Calculated properties

LDA run on ordered In0.5Ga0.5Sb [P3m1] finished: ΔHf = -0.07 eV atom⁻¹
LDA run on HfSi2C3 [P3m1] (remark: doubtful: it includes the strain energy of another functional's geometry) finished: ΔHf = 0.43 eV atom⁻¹
PET-OMat-S (machine-learned potential) run on InSc2N3 [P-3m1] finished: ΔHf = -1.20 eV atom⁻¹
PET-MAD-S 1.6 (machine-learned potential) run on Ca3CdF8 [Pm-3m] finished: ΔHf = -3.83 eV atom⁻¹
MACE-MPA-0 (machine-learned potential) run on ordered Si0.125Ge0.875 [I-42m] finished: ΔHf = 0.01 eV atom⁻¹
PBE run on MgCdSn2O4 [P3m1] finished: ΔHf = -1.35 eV atom⁻¹
RPBE run on AuCuSn2 [Pmma] finished: ΔHf = -0.07 eV atom⁻¹
PET-MAD-S 1.6 (machine-learned potential) run on beta-tin nitride finished: ΔHf = 0.20 eV atom⁻¹
PBEsol run on SbNbSe2Te2 [P-6m2] (remark: doubtful: it includes the strain energy of another functional's geometry) finished: ΔHf = -0.32 eV atom⁻¹
MACE-MPA-0 (machine-learned potential) run on BC2N [Pmm2] finished: ΔHf = -0.21 eV atom⁻¹
PBEsol run on zinc-blende tantalum carbide finished: ΔHf = -0.06 eV atom⁻¹; vs expt.: TaC (Fm-3m): formation enthalpy = -34 kcal/mol (298 K)
SevenNet-l3i5 (machine-learned potential) run on ordered Zr0.25Ti0.75O2 [Cm] finished: ΔHf = -3.10 eV atom⁻¹